Simulation summary

At the vdW-DF3-opt1 level, tetragonal Na2 Nb1 O4 Tl1 (100) (I-42m) (14.7 Å film) shows an electron affinity of 3.68 eV. At the DFT (r2SCAN) level, monoclinic Hf1 O4 V1 (100) (C2/m) (12.1 Å film) shows an electron affinity of 4.24 eV.